WPd4Au in Pmmm, no. 47, substitutional Ni on the Pd site (next to 4 Au, 7 Pd and 1 W), 1 in every 24 substituted by GAM → density of states within about 0.4 eV of the Fermi level 0.613 states/eV per atom
Hf5Ir3 in P6_3/mcm, no. 193 by r²SCAN+SOC → density of states within about 0.4 eV of the Fermi level 0.817 states/eV per atom